Simulation summary

Compound  System  Theory  Remark  Result
H diffusion along the Σ3(112)[1-10] symmetric tilt GB in fcc Ir  -  RPBE  the same calculation in r2SCAN missed its lab check  interstitial H migration energy along [1-10] 0.10 eV; interstitial H migration energy along [11-1] 0.73 eV
H diffusion along the coincidence interface of Mo(110) with Ti-terminated TiN(111)  matched at 14:13 surface cells, rotated by 0.8°, TiN strained by 0.2% and -2.7%  RPBE  the same calculation in r2SCAN missed its lab check; an idealized interface  interstitial H migration energy along [-111] 0.59 eV; interstitial H migration energy along [1-12] 0.59 eV